First-principles data

ZrO2(-111) (monoclinic, clean surface), ordered monolayer of the carboxylic acid C12H22O2 (R-COOH → RCOO* + H*, R = undec-10-enyl, H* on a surface anion), areal density 2.25 nm⁻², 1-molecule supercell by r²SCAN+rVV10 on rev-vdW-DF2 geometries (remark: not checked against measurements) -> SAM formation energy per molecule vs the unfunctionalized surface and gas-phase precursor (negative if exothermic) -3.37 eV
bare tetragonal SrTiO3(001), TiO2-ended, ordered monolayer of C6H6O (R-OH → RO* + H*, R = phenyl, H* on a surface anion), areal density 2.2 nm⁻², 2-molecule supercell by BEEF-vdW on rev-vdW-DF2 geometries (remark: not checked against measurements) -> SAM formation energy per molecule vs the unfunctionalized surface and gas-phase precursor (negative if exothermic) -1.53 eV